- AgAuS<sub>4</sub>SnSr (C2, monoclinic): DFT (LDA) electron effective mass 0.35 m_e
- S<sub>4</sub>SeTeW<sub>3</sub> (Cm, monoclinic): GFN1-xTB (tight binding) (remark: doubtful: it relaxed to a cell whose proportions differ from the given one's by over 8%) electron effective mass 0.61 m_e
- Al<sub>5</sub>AsP<sub>2</sub>Sb<sub>2</sub> (R3m, rhombohedral): GAM electron effective mass 0.23 m_e
- CsFrKNbO<sub>4</sub> (I-4, tetragonal): vdW-DF-cx electron effective mass 0.48 m_e
- Sb2Se2S, sheet: DFT (LDA) electron effective mass 0.15 m_e
- Al<sub>3</sub>InP<sub>2</sub>Sb<sub>2</sub> (R3m, rhombohedral): DFT-PBEsol electron effective mass 0.11 m_e
- lanthanum lutetium scandium oxide La<sub>2</sub>LuScO<sub>6</sub> (P-6m2, hexagonal): r2SCAN+D3(BJ)-ATM electron effective mass 1.01 m_e
- rubidium potassium selenide RbKSe<sub>5</sub> (Cm, monoclinic): rev-vdW-DF2 electron effective mass 0.57 m_e
- HgMg<sub>4</sub>PbSe<sub>4</sub>Te<sub>2</sub> (Cm, monoclinic): DFT-r2SCAN (remark: doubtful) electron effective mass 0.26 m_e
- cesium rubidium chromium selenide Cs<sub>2</sub>RbCr<sub>3</sub>Se<sub>6</sub> (Cm, monoclinic): DFT-PBEsol (remark: doubtful) electron effective mass 0.43 m_e
- As<sub>2</sub>O<sub>3</sub> (C2, monoclinic), atomically thin sheet, layer count 4: BEEF-vdW electron effective mass 1.59 m_e
- O<sub>10</sub>Sn<sub>2</sub>TiZn<sub>2</sub>Zr (Cm, monoclinic): DFT-PBEsol electron effective mass 0.65 m_e
- thallium rhenium bromide Tl<sub>2</sub>ReBr<sub>6</sub> (C2/m, monoclinic): rVV10 (remark: not the ground state) electron effective mass 0.82 m_e
- Al<sub>2</sub>B<sub>2</sub>P<sub>3</sub>Sb (R3m, rhombohedral): HLE17 electron effective mass 0.24 m_e
- CaSnTeO6 (P312): DFT-PBEsol electron effective mass 0.41 m_e
- HTe<sub>2</sub>V (R3m, rhombohedral): DFT (LDA) electron effective mass 0.61 m_e
- BiCs2I6In (R3, #146): mTASK electron effective mass 0.16 m_e
- barium strontium tin sulfide Ba<sub>3</sub>Sr<sub>2</sub>SnS<sub>6</sub> (C2, monoclinic): DFT-r2SCAN (remark: doubtful) electron effective mass 0.47 m_e
- yttrium scandium aluminum oxide Y<sub>2</sub>ScAlO<sub>6</sub> (P2<sub>1</sub>/c, monoclinic): DFT-PBEsol electron effective mass 1.26 m_e
- BSe (P-3m1, trigonal): rVV10 electron effective mass 0.33 m_e
- sodium aluminum lead oxide NaAlPb<sub>2</sub>O<sub>6</sub> (R3, rhombohedral): DFT-r2SCAN electron effective mass 0.28 m_e
- TiMnO4 (P2/c): DFT (LDA) (remark: not the ground state) electron effective mass 0.82 m_e
- O<sub>4</sub>SiZn<sub>2</sub> (I-42m, tetragonal): DFT-r2SCAN electron effective mass 0.37 m_e
- Ca2SnSiO6 (C2/m): DFT-PBEsol electron effective mass 0.40 m_e